Computed values

formula & space group & system & theory & remark & result \\
\hline
C-type yttrium oxide & - & F–Si complex (FO–SiY), charge +2, C1 symmetry, local vibrational mode: the highest of 4, mainly a stretch of O-Si & r2SCAN & its lab check passed, but had no case like this & harmonic wavenumber 793 cm-1; harmonic wavenumber (³⁰Si in place of ²⁸Si at the defect's Si) 782 cm-1; harmonic wavenumber (¹⁸O in place of ¹⁶O at an O 1.68 Å from the defect's Si) 770 cm-1 \\
clean m-HfO$_2$(001) & - & surface Hf atom (bonded to 5 O, and to F of the adsorbate; 0.8 Å below the adsorbate-free surface's top heavy atom) beside intact adsorbed XeF2, coverage 0.95 × 10¹⁴ cm⁻² & PBEsol ΔSCF on r2SCAN+rVV10 geometries & its lab check passed, but had no case like this; the surface is metastable, as it has a lower form; its calibration, in a metal, may not carry over; at best metastable, as a reacted form is lower; less sure for a transition metal in a compound & core-level Hf 4f7/2 binding energy (from the vacuum level of the adsorbate-free surface, calibrated to one measured line) 21.93 eV \\
bare Ru(0001) & - & band of the symmetric C-H stretch of CH3 bonded to Si (one mode per cell) at the reacting site before the step SiMe3* → SiMe2* + Me* (earlier: SiMe3(NMe2) dissociates at its bond to NMe2), 1.0 nm² cell & r2SCAN+rVV10 & such values missed their lab check in r2SCAN+rVV10 & harmonic wavenumber 2985 cm-1; anharmonic wavenumber (Morse estimate) 2856 cm-1; harmonic wavenumber with D in place of H 2143 cm-1 \\
C & Fd-3m & Li on C's site, charge -1, spin 1, about Cs symmetry, nucleus: C with 3 C at 1.47 to 1.49 Å and 1 Li at 1.68 Å, 2.85 Å from the atom with the most spin & r2SCAN on HSE06 geometries & in a test radical the isotropic part was over 25% off the all-electron value & isotropic ¹³C hyperfine coupling a 18.3 MHz; axial ¹³C hyperfine coupling b (A∥ = a + 2b) 9.22 MHz \\
Si$_3$H$_8$* ⟶ SiH$_3$SiH$_2$* + SiH$_3$* on Co/Si-terminated CoSi(100) with a PF$_3$ areal density of 4.3 per nm² & - & 1.17 nm² surface supercell & RPBE//rev-vdW-DF2 & only an estimate, as no saddle converged & activation barrier from the adsorbed reactant 1.68 eV; reverse activation barrier from the separately adsorbed products 1.50 eV; energy of the transition state relative to the gas-phase reactant 1.76 eV; energy of the transition state less that on the clean surface, both relative to the gas 3.42 eV \\
silicon & - & In–Te complex (InSi–TeSi), charge 0, spin 1/2, about C3v symmetry, nucleus: Si with 4 Si at 2.35 to 2.36 Å, 5.75 Å from the atom with the most spin, mean of 3 alike & HSE06 & the cell is far too small for this state; the isotropic part lacks core polarization & isotropic ²⁹Si hyperfine coupling a -22.7 MHz; axial ²⁹Si hyperfine coupling b (A∥ = a + 2b) -0.21 MHz \\
polar orthorhombic (Pca21) HfO2 with Mg on 3.12% of the cation sites and compensating vacancies on 1.56% of the O sites & - & clamped to the polar phase's (001) plane at +2% biaxial strain, in its own lowest orientation, one quasi-random Hf31MgO63 cell & r2SCAN+rVV10 & - & mean Bader charge of Mg 1.77 e; mean Bader charge of Hf 2.73 e; mean Bader charge of O -1.37 e \\
gas-phase dissociation Sc(vinyl)3⁺ (rearranged) → Sc(vinyl)2 + C2H3⁺ & - & - & ωB97M-V//ωB97X-D3(BJ) & not checked against measurements; unsure, as CCSD(T) disagrees & dissociation energy at 0 K 6.67 eV \\